First-principles data

| Crystal | Space group | Theory | Result |
|---|---|---|---|
| SrCaSc2O5 | P4/mmm | r2SCAN | crystal density 3.86 g/cc; energy above the lowest-energy combination of other phases 225 meV per atom; cohesive energy (E_coh) 6.23 eV per atom |
| La2Be2GeSi | P6_3mc | r2SCAN | crystal density 5.31 g/cc; energy above the lowest-energy combination of other phases 5 meV per atom; cohesive energy (E_coh) 4.66 eV per atom; electronic density of states at the Fermi level N(E_F) 0.39 per eV per atom |
| Li4Co4RuSi | P2/m | PBEsol | crystal density 5.71 g/cc; energy above the lowest-energy combination of other phases 328 meV per atom; electronic density of states at the Fermi level N(E_F) 1.06 per eV per atom |
| Sr4MgPdSi2 | I4/mcm | r2SCAN | crystal density 4.10 g/cc; energy above the lowest-energy combination of other phases 59 meV per atom; cohesive energy (E_coh) 3.26 eV per atom; electronic density of states at the Fermi level N(E_F) 0.17 per eV per atom |